Simulation summary

Within r2SCAN+rVV10, the etch step (*Ge)(*Si)GeCl2 + HCl(g) → (*Si)GeCl3 + *GeH (HCl breaking the Ge-Ge back bond; once the site has reacted with 1 HCl) on (2×1) Si0.5Ge0.5(100) with one chlorine atom chemisorbed on each atom of the surface dimers (at the Ge that starts bonded to Cl at 2.17, Cl at 2.18, Si at 2.41 and Ge at 2.45 Å, whose 2.45 Å bond breaks, 1.22 nm² cell) (remark: includes the strain of a crowded layer; one random arrangement of the alloy) is found to have a Ge-Cl distance at the transition state (a bond that the reaction forms) of 2.48 Å, a Ge-H distance at the transition state (a bond that the reaction forms) of 1.87 Å, a scissile Cl–H bond length in the transition structure of 1.47 Å, a scissile Ge–Ge bond length in the transition-state geometry of 3.20 Å and a lower-bound value of the transition structure's imaginary frequency of 549 1/cm. Within G0W0 from r2SCAN + r2SCAN+rVV10 relaxation energies, interstitial B in 2H-MoSe2 (P63/mmc) (remark: a lower state may be missing; a charge may not be stable; not converged with the cell's size; not checked against measurements) is found to have a (0/1+) donor level above the valence band of 0.47 eV and a (1-/0) acceptor level above the valence band of 0.74 eV.